First-principles data

With r2SCAN meta-GGA, we obtain for orthorhombic CoNi<sub>3</sub>Si<sub>2</sub> (space group Pmc2<sub>1</sub>, orthorhombic) (+1.5% [100]/[010] shear strain) a D(E) averaged from about 0.4 eV below to about 0.4 eV above E<sub>F</sub> of 0.493 states/eV per atom, an E(ε) − E(0) of 0.760 meV/atom and a stress in shear of 1.410 GPa.

With DFT-LDA, we obtain for monoclinic Nb<sub>3</sub>TiO<sub>8</sub> (space group C2/m, monoclinic) a D(E) averaged from about 0.4 eV below to about 0.4 eV above E<sub>F</sub> of 0.550 states/eV per atom.

With r2SCAN meta-GGA, we obtain for monoclinic Ge<sub>3</sub>Bi<sub>2</sub>Se<sub>3</sub>Te<sub>3</sub> (space group C2/m, monoclinic) a D(E) averaged from about 0.4 eV below to about 0.4 eV above E<sub>F</sub> of 0.192 states/eV per atom.

With DFT (PBE), we obtain for tetragonal Fe<sub>8</sub>Co<sub>7</sub>Ni (space group P4/mmm, tetragonal) ((001) biaxial strain, ε = +1%) a D(E) averaged from about 0.4 eV below to about 0.4 eV above E<sub>F</sub> of 0.802 states/eV per atom, a spin polarisation near the Fermi level of -60.36 %, a maximum atom-resolved spin moment of 2.829 μB, an E(ε) − E(0) of 1.489 meV/atom and an average in-plane stress (tensile positive) of 2.195 GPa.

Calculations on tetragonal VTaO<sub>4</sub> (space group I4<sub>1</sub>md, tetragonal) with DFT (PBEsol) yield a D(E) averaged from about 0.4 eV below to about 0.4 eV above E<sub>F</sub> of 0.356 states/eV per atom, a spin polarisation near the Fermi level of 93.62 % and a maximum atom-resolved spin moment of 1.734 μB.

With DFT-LDA, we obtain for cubic CoSe<sub>2</sub> (space group Pa-3, cubic) a D(E) averaged from about 0.4 eV below to about 0.4 eV above E<sub>F</sub> of 0.711 states/eV per atom and a maximum atom-resolved spin moment of 0.000 μB.

With r2SCAN meta-GGA, we obtain for monoclinic Hf<sub>3</sub>CN<sub>2</sub> (space group C2/m, monoclinic) ((001) biaxial strain, ε = -3%) a D(E) averaged from about 0.4 eV below to about 0.4 eV above E<sub>F</sub> of 0.231 states/eV per atom, an E(ε) − E(0) of 47.09 meV/atom and an average in-plane stress (tensile positive) of -22.35 GPa.

With DFT (PBE), we obtain for rhombohedral NbAl<sub>5</sub> (space group R-3c, rhombohedral) a D(E) averaged from about 0.4 eV below to about 0.4 eV above E<sub>F</sub> of 0.294 states/eV per atom.

Calculations on monoclinic Te (space group C2/m, monoclinic) (under 4 GPa) with AM05 yield a D(E) averaged from about 0.4 eV below to about 0.4 eV above E<sub>F</sub> of 0.545 states/eV per atom and an enthalpy relative to the Pm-3m phase of -22.00 meV/atom.

Calculations on trigonal Al<sub>4</sub>ZrC<sub>4</sub> (space group P-3m1, trigonal) (+4.5% [11-20]/[0001] shear strain) with DFT-LDA yield a D(E) averaged from about 0.4 eV below to about 0.4 eV above E<sub>F</sub> of 0.118 states/eV per atom.

With DFT (PBEsol), we obtain for monoclinic PdNiGeSi (space group Pm, monoclinic) (under 9 GPa) a D(E) averaged from about 0.4 eV below to about 0.4 eV above E<sub>F</sub> of 0.263 states/eV per atom.

Calculations on CoRu3Si8 (space group Pm-3m) with DFT (PBE) yield a D(E) averaged from about 0.4 eV below to about 0.4 eV above E<sub>F</sub> of 0.535 states/eV per atom.